First-principles data

We ran PBEsol on Hf2NaN3 (space group No. 164) (remark: without LO-TO splitting) and found that its maximum zone-center phonon frequency (no LO-TO splitting) is 635 1/cm.

When Mg3BeSe4 (space group No. 121) (in the BeMg3S4 lattice) is calculated with B3LYP+SOC, the calculated band-gap energy is 4.21 eV.

When YLaH4 (space group No. 123) (superlattice, 1/1 stacking) is calculated with r²SCAN, the volume per atom is 13.4 Å³ per atom.

We ran r²SCAN on CrB-type scandium monosilicide (space group No. 63) (remark: without LO-TO splitting) and found that its maximum zone-center phonon frequency (no LO-TO splitting) is 394 1/cm.

When PbNi2Sn2O7 (space group I4/mmm) (on the lattice of BaNi2Sn2O7) is calculated with HSE06, the calculated band-gap energy is 2.82 eV.

We ran r²SCAN on spinel CdAl2O4 (space group Fd-3m) (+1.5% shear strain between [110] and [001]) and found that its mean nearest-neighbor separation is 1.961 Å, its minimum first-shell distance around Al is 1.932 Å and its longest Al bond length in the first coordination shell is 1.947 Å.

When Al2InNAs2 (space group No. 119) (ε_biax = +3% in the (001) plane, all other strains zero) is calculated with HSE06, the calculated Eg^dir is 0.401 eV.

When NiAl3 (space group Pmmm) is calculated with MS2 (remark: doubtful), the average Fermi velocity is 7.108 10⁵ m/s.

We ran HSE06 on MgCdSe2 (space group P-4m2) and found that its calculated band-gap energy is 2.48 eV.

When Pd5Pb (space group C2/m) is calculated with r2SCAN-L, the density of electronic states g(E) within roughly 0.2 eV on either side of the Fermi level is 0.663 states/eV per atom.

We ran rVV10 on PtSnTiSe6 (space group No. 149) (pressure: 3 GPa) and found that its volume per atom is 22.9 Å³ per atom.

When In4SiGeS2Te4 (space group Amm2) (at 1.5 GPa) is calculated with PBEsol, the density of electronic states g(E) within roughly 0.4 eV on either side of the Fermi level is 0.391 states/eV per atom.